Calculated properties

Formula	Space group	System	Theory	Remark	Result
K2TiF5	Immm	-	SevenNet-0 (machine-learned potential)	-	volume 17.8 Å³ per atom
(010) ordered Rb0.5Na2.5As surface	Immm	4.5 Å film	HSE06	-	calculated band gap 0.86 eV
CaSn2S5	Pmmn	-	HSE06+D3(BJ)	-	calculated widest gap near the Fermi level 2.227 eV; calculated gap between filled and empty levels 2.227 eV
CoAu2CuSn4	P2/m	Cd-for-Cu substitution, 1 in 4	GAM	-	density of states within about 0.4 eV of the Fermi level 0.509 states/eV per atom
RuCo2NiAl4	P4/mmm	neutral vacant Ru site, 32-atom cell	LDA	-	density of states within about 0.4 eV of the Fermi level 0.532 states/eV per atom
Ti3Ta3V2C4	P3m1	Hf-for-Ta substitution (site 2 of 3), 1 in 12	r2SCAN+rVV10	-	density of states within about 0.4 eV of the Fermi level 0.553 states/eV per atom; spin polarisation near the Fermi level 22.62 %; largest spin moment on one atom 1.962 μB
Rh2NiAl	Fm-3m	(110) surface, 10.4 Å film	HISS	-	density of states within about 0.2 eV of the Fermi level 0.215 states/eV per atom; spin polarisation near the Fermi level -21.77 %; largest spin moment on one atom 1.427 μB
BaRhTeO6	-	(11-20) film, about 8 Å thick (on the ordered crystal's own axes), with Se for the outermost O	PBEsol+DMFT	-	largest lasting moment of a d shell in the paramagnet 0.399 μB; largest instantaneous moment of a d shell 1.313 μB
KCl2F	P4/mmm	-	HSE12	-	calculated band gap 4.59 eV
(100) SrAuP surface	I4_1md	10.7 Å film	r²SCAN	-	density of states within about 0.2 eV of the Fermi level 0.230 states/eV per atom
Mg3Sc4Cu	P4/mmm	neutral antisite Mg on the Sc sublattice (13-fold site), 32-atom cell	r²SCAN	-	mean outward shift of the defect site's first shell of neighbours 0.017 Å; largest shift of a host atom 0.118 Å
Fe12B5Si	Immm	neutral vacant Fe site (14-fold site), 36-atom cell, from the pure elements	r²SCAN	doubtful: the cells may differ in a second way, such as a distortion that only some of them made, so their differences needn't come from the stated change	formation energy 1.62 eV
(11-20) ScPd2Ga surface	P6_3/mmc	10.6 Å film	BEEF-vdW	-	density of states within about 0.2 eV of the Fermi level 0.598 states/eV per atom
lithium peroxide (LiO)	P-6m2	(11-20) surface plane, 6.2 Å film	r²SCAN	-	electron affinity 1.83 eV
Pt3Se4	R-3m	neutral N at an interstitial site, 28-atom cell	HSE06	-	density of states within about 0.4 eV of the Fermi level 0.303 states/eV per atom
Li4Sr3Si2N6	C2/m	neutral vacant Si site, 45-atom cell	r²SCAN	-	mean outward shift of the defect site's first shell of neighbours 0.259 Å; largest shift of a host atom 0.311 Å